Calculated properties

KC3O5N4H (P21/c) | HSE06 hybrid DFT | calculated band gap: 2.56 eV
BaIn$_{2}$Te$_{4}$ (Cccm, #66) | HSE06 hybrid DFT | calculated band gap: 1.66 eV